Computed values

[Boltzmann equation in PET-MAD (on a structure that the potential relaxed and DFT didn't)] LiNaSe (P4/nmm), temperature: 300: average lattice thermal conductivity at 300 K from the Boltzmann transport equation with a machine-learned potential = 2.90 W/(m K), lattice thermal conductivity along the most conductive direction at 300 K from the Boltzmann transport equation with a machine-learned potential = 3.20 W/(m K), min. principal κL (300 K, BTE, MLIP) = 2.30 W/(m K), highest-to-lowest directional ratio of lattice thermal conductivity κl at 300 K obtained by solving the BTE with a machine learning potential (MLP) = 1.38, average isotopically pure lattice thermal conductivity at 300 K (BTE, machine-learning potential) = 3.00 W/(m K), average fractional linewidth Γ/ω at T = 300 K from the phonon BTE with an ML potential = 3.0 %